Ba3MgPt2O9 (P63/mmc) / r2SCAN / axial strain ε_a (%) at a volume strain of 1%: 0.34 / % change in c per 1% change in cell volume: 0.32
Ti3PtS8 (#166) / r2SCAN+SOC (remark: The undoped crystal's own electrons and holes change the coefficient by 10 μV/K or more up to 10¹⁹ per cm³ at 600 K and up to 10²⁰ at 900 K, and the second set's often at heavier doping and lower temperature too. Those values hang on the gap, and on giving electrons and holes the same relaxation time. r2SCAN usually makes a gap too narrow. HSE06 gives these bands a gap of 0.74 eV) / intrinsic Seebeck coefficient at 300 K with DOS scattering: 234 uV/K / intrinsic Seebeck coefficient at 600 K with DOS scattering: 155 uV/K / intrinsic Seebeck coefficient at 900 K with DOS scattering: 123 uV/K
beta-Li3TaO4 (C2/c) / r2SCAN / most intense Raman peak: 809 cm^-1 / percentage contribution of the strongest mode to the total integrated Raman intensity: 37 / absolute Raman efficiency of the dominant peak: 160 ×10⁻⁹ per cm per sr / total Raman scattering efficiency: 430 ×10⁻⁹ per cm per sr / average electronic permittivity ε_el: 3.57
InAu2Ho2 (#127) / r2SCAN / superconducting transition temperature for μ* = 0.10 without 4f moments: 1.2 K / superconducting transition temperature for μ* = 0.16 without 4f moments: 0.41 K